According to r2SCAN on r2SCAN+rVV10 geometries, a surface Hf atom (bonded to 6 O; 0.9 Å below the adsorbate-free surface's top heavy atom) beside reacted H2O2 (split into HO2 (on Hf) and H (on O)) on bare monoclinic HfO2(001) (coverage 0.95 per nm²) (remark: the surface is metastable, as it has a lower form; other products may be lower) has a net Bader charge of the hafnium atom in the ground state of 2.65 e and a Bader charge on core-ionised Hf, counting the hole's positive charge of 2.79 e.